{"formula": "Hg₂NaF₈", "sg": "C2/m, No. 12", "xc": "r2SCAN+rVV10", "average Bader volume of Na [Å³]": 7.8, "average Bader volume of Hg [Å³]": 15.9, "average Bader volume of F [Å³]": 14.7}
{"formula": "InY₈Se₄", "sg": "I4/m, No. 87", "xc": "r2SCAN+rVV10", "Y 4d contribution to N(EF) in states per eV per Y atom": 0.66, "In 5s contribution to N(EF) in states per eV per In atom": 0.014, "In 5p contribution to N(EF) in states per eV per In atom": 0.18, "Se 4p contribution to N(EF) in states per eV per Se atom": 0.056}
{"formula": "HfTiAs", "sg": "Pnma", "xc": "DFT-r2SCAN", "density of states at the Fermi energy including spin-orbit interaction [per eV per atom]": 0.62}
{"formula": "W₃ZrRb₂O₁₂", "sg": "R3̄m, No. 166", "xc": "DFT-r2SCAN", "computed min. direct gap [eV]": 3.04, "computed band gap with SOC [eV]": 2.79}
{"formula": "CsDyMnBr6", "sg": "P312", "xc": "r2SCAN+U+rVV10", "formation enthalpy [eV atom⁻¹]": -1.82}
{"formula": "SnGa₂InBa", "sg": "Imm2, No. 44", "xc": "DFT-r2SCAN", "Ba 5d contribution to N(EF) in states per eV per Ba atom": 0.18, "In 5s contribution to N(EF) in states per eV per In atom": 0.080, "In 5p contribution to N(EF) in states per eV per In atom": 0.18, "Ga 4s contribution to N(EF) in states per eV per Ga atom": 0.066, "Ga 4p contribution to N(EF) in states per eV per Ga atom": 0.18, "Sn 5s contribution to N(EF) in states per eV per Sn atom": 0.019}
{"formula": "Mo₂Nd₂O₇", "sg": "I4₁/a, No. 88", "xc": "r2SCAN+U", "Curie temperature excluding 4f moments [K]": 167, "MFA critical temperature neglecting the 4f magnetic moments [K]": 253, "paramagnetic Curie temperature θp with 4f moments omitted [K]": 253, "magnon bandwidth [meV]": 93, "spin-wave stiffness [meV Å²]": 153, "micromagnetic exchange stiffness [pJ/m]": 1.7}
{"formula": "La3Hg2", "sg": "I4/mmm", "xc": "DFT-r2SCAN", "(ρλ)_max (worst transport axis) [×10⁻¹⁶ Ω m²]": 35.7, "current spin polarisation P [%]": -11}
{"formula": "MnInZrTe3", "sg": "Cmcm", "xc": "r2SCAN+rVV10", "N(EF) [per eV per atom]": 0.39}
{"formula": "polar Dion–Jacobson phase Nb₂NdCsO₇", "xc": "DFT-r2SCAN", "cesium 5p occupation number per atom": 5.9, "Cs 5p-band center vs. VBM (occupied states) [eV]": -6.08, "neodymium 5d occupation number per atom": 1.2, "Nd 5d-band center vs. VBM (occupied states) [eV]": -2.42, "niobium 4d occupation number per atom": 2.5, "Nb 4d-band center vs. VBM (occupied states) [eV]": -3.32}
{"formula": "VKP₂O₇", "sg": "P2₁/c, No. 14", "xc": "r2SCAN+U", "average Bader volume of K [Å³]": 20.0, "average Bader volume of V [Å³]": 8.0, "average Bader volume of P [Å³]": 2.8, "average Bader volume of O [Å³]": 15.6}
{"formula": "PaTl₃Ge₂Te₆", "sg": "C2/m, No. 12", "xc": "r2SCAN+rVV10 shifted to the HSE06 gap", "refractive index at 8° from [001] at a wavelength of 589 nm": 4.74, "index of refraction at 589 nm approximately perpendicular to the bc-plane": 5.49, "index of refraction along b at a wavelength of 589 nm": 5.48}
{"formula": "CsRbMgBr4", "sg": "P21/m", "xc": "r2SCAN+rVV10", "hole effective mass along [010] [m_0]": 0.55, "effective mass of holes along c* [m_0]": 43}
{"formula": "Fe₂ZrSiP", "sg": "I4mm, No. 107", "xc": "DFT-r2SCAN", "rigidity modulus [GPa]": 118, "Young's modulus E [GPa]": 278, "Poisson's coefficient ν": 0.18, "D_calc [g/cc]": 6.62, "bulk modulus B [GPa]": 143, "Ranganathan–Ostoja-Starzewski anisotropy index": 0.04}
{"formula": "SrBi₆O₂₀P₄", "sg": "P1̄, No. 2", "xc": "r2SCAN + spin-orbit coupling", "valence-band spin splitting [meV]": 0.00, "spin-splitting coefficient αVB [eV Å]": 0.00, "CB spin splitting [meV]": 0.00, "spin-splitting strength α in the conduction band [eV Å]": 0.00}
{"formula": "VNa₂Br₂Cl₂", "sg": "Cmmm, No. 65", "xc": "r2SCAN+U+rVV10", "V/N [Å3/atom]": 24.6}